First-principles data

- CoRu8 [No. 139], lattice fixed to that of CoNi8: hybrid DFT (HSE06) computed band gap E_g 0.00 eV